DFT results

K5AmO6 in #12 | r²SCAN | mean Bader basin volume V_Bader of K: 19.9 Å³ | mean Bader basin volume V_Bader of Am: 13.2 Å³ | mean Bader basin volume V_Bader of O: 16.8 Å³
RaGa2 in #191 | r²SCAN | mean Bader basin volume V_Bader of Ra: 34.3 Å³ | mean Bader basin volume V_Bader of Ga: 28.7 Å³
CsCd4As3 in R-3m | r²SCAN+rVV10 | mean Bader basin volume V_Bader of Cs: 38.0 Å³ | mean Bader basin volume V_Bader of Cd: 22.7 Å³ | mean Bader basin volume V_Bader of As: 30.9 Å³
Ba2RhPt4Sb3 in #115 | r²SCAN | mean Bader basin volume V_Bader of Ba: 24.6 Å³ | mean Bader basin volume V_Bader of Rh: 19.7 Å³ | mean Bader basin volume V_Bader of Pt: 24.4 Å³ | mean Bader basin volume V_Bader of Sb: 22.2 Å³
Pt9In2Ga in #123 | r²SCAN | mean Bader basin volume V_Bader of Pt: 17.0 Å³ | mean Bader basin volume V_Bader of In: 12.7 Å³ | mean Bader basin volume V_Bader of Ga: 10.3 Å³
La2Mg17Ru4 in #121 | r²SCAN | mean Bader basin volume V_Bader of La: 24.2 Å³ | mean Bader basin volume V_Bader of Mg: 11.2 Å³ | mean Bader basin volume V_Bader of Ru: 63.2 Å³
Hf2WGa2 in P4/mbm | r²SCAN | mean Bader basin volume V_Bader of Hf: 14.3 Å³ | mean Bader basin volume V_Bader of W: 22.8 Å³ | mean Bader basin volume V_Bader of Ga: 17.9 Å³
pyrite-type platinum dibismuthide in #205 | r²SCAN+rVV10 | mean Bader basin volume V_Bader of Pt: 24.0 Å³ | mean Bader basin volume V_Bader of Bi: 26.1 Å³
Co3Nb(PO4)4 in Pm | r²SCAN+U | mean Bader basin volume V_Bader of Co: 9.3 Å³ | mean Bader basin volume V_Bader of Nb: 9.4 Å³ | mean Bader basin volume V_Bader of P: 2.8 Å³ | mean Bader basin volume V_Bader of O: 14.8 Å³
CoAlIrO6 in #163 | r²SCAN+U | mean Bader basin volume V_Bader of Co: 8.6 Å³ | mean Bader basin volume V_Bader of Al: 3.1 Å³ | mean Bader basin volume V_Bader of Ir: 10.3 Å³ | mean Bader basin volume V_Bader of O: 11.3 Å³
Li6HfZr2N6 in P-31m | r²SCAN | mean Bader basin volume V_Bader of Li: 2.9 Å³ | mean Bader basin volume V_Bader of Hf: 10.6 Å³ | mean Bader basin volume V_Bader of Zr: 10.7 Å³ | mean Bader basin volume V_Bader of N: 16.8 Å³
Sc4Ti2In3N3 in C2/c | r²SCAN | mean Bader basin volume V_Bader of Sc: 10.7 Å³ | mean Bader basin volume V_Bader of Ti: 11.2 Å³ | mean Bader basin volume V_Bader of In: 28.9 Å³ | mean Bader basin volume V_Bader of N: 13.8 Å³
MnFe2CuN in P4/mmm | r²SCAN | mean Bader basin volume V_Bader of Mn: 10.8 Å³ | mean Bader basin volume V_Bader of Fe: 11.1 Å³ | mean Bader basin volume V_Bader of Cu: 14.6 Å³ | mean Bader basin volume V_Bader of N: 8.8 Å³
Hf4ZnGe in #124 | r²SCAN | mean Bader basin volume V_Bader of Hf: 18.7 Å³ | mean Bader basin volume V_Bader of Zn: 19.6 Å³ | mean Bader basin volume V_Bader of Ge: 21.4 Å³
Ba3Mg2Au4 in C2/m | r²SCAN | mean Bader basin volume V_Bader of Ba: 28.5 Å³ | mean Bader basin volume V_Bader of Mg: 9.3 Å³ | mean Bader basin volume V_Bader of Au: 39.8 Å³
La8Ni2Ru in #12 | r²SCAN | mean Bader basin volume V_Bader of La: 34.8 Å³ | mean Bader basin volume V_Bader of Ni: 24.6 Å³ | mean Bader basin volume V_Bader of Ru: 29.8 Å³